We ran WC on In2SbS (P4/mmm) and found that its calculated VBM–CBM gap is 0.00 eV.
When AuCa$_{2}$As (Fm$\bar{3}$m) is calculated with RS-DDH, the calculated VBM–CBM gap is 0.29 eV.
We ran TASK on ordered Ga$_{0.5}$Al$_{0.5}$N (Pmmn) (+3% shear strain between [010] and [001]) and found that its calculated VBM–CBM gap is 3.60 eV.
We ran B1WC on HfGeO$_{4}$ (I4$_{1}$/amd) and found that its calculated VBM–CBM gap is 5.92 eV.